Simulation summary

At the LDA level, La2GaTe in P4/mmm shows a theoretical bandgap energy of 0.00 eV. According to HISS+SOC, Ba4Zr3Se10 in I4/mmm has a theoretical bandgap energy of 0.91 eV. According to MS1, Hg₂In₂MgSr in P-3m1, trigonal (in the SrMgAg₂In₂ lattice) has a theoretical bandgap energy of 0.00 eV. According to HSE06, Al₂C₂Cr₃Nb in P3m1, trigonal (ε_biax = -3% in the (0001) plane, all other strains zero) has a theoretical bandgap energy of 0.00 eV. At the sX-LDA level, Cl₈Hg₂K₂Pd in C2/m, monoclinic (ε_biax = +3% in the (100) plane, all other strains zero) shows a theoretical bandgap energy of 3.43 eV. At the M08-SO level, LaSc3As4Se4 in Pm shows a theoretical bandgap energy of 2.42 eV. At the DD-r²SCANH level, Rb2MgF2I2 in I4/mmm shows a theoretical bandgap energy of 6.05 eV. According to PBEsol, Zn2CdO3 in Cmc21 has a theoretical bandgap energy of 0.21 eV. According to OFR2, ThBi in R-3m (+2% uniaxial strain along [0001]) has a theoretical bandgap energy of 0.00 eV. According to r2SCAN, AsCs₂F₆Rb in Fm-3m, cubic (biaxial ε∥ = -2.4%, (110) plane) has a theoretical bandgap energy of 4.83 eV. At the HSE06+D3(BJ) level, Re₂S₄Te₂V in P3m1, trigonal shows a theoretical bandgap energy of 0.00 eV. According to HSEsol, AsB₄NP₂ in Pmm2, orthorhombic has a theoretical bandgap energy of 0.19 eV. According to r2SCAN, Ga₂Mn₂Si in P-3m1, trigonal (ε_biax = -3% in the (0001) plane, all other strains zero) has a theoretical bandgap energy of 0.00 eV. At the mBEEF level, FeRhZr₂ in Fm-3m, cubic shows a theoretical bandgap energy of 0.00 eV. At the r2SCAN level, BaCa3O12 in C2 shows a theoretical bandgap energy of 3.01 eV. At the HSE06 level, AsP₂SbY₄ in Imma, orthorhombic (Imma-type order, 46% pairs of dissimilar atoms) shows a theoretical bandgap energy of 0.00 eV.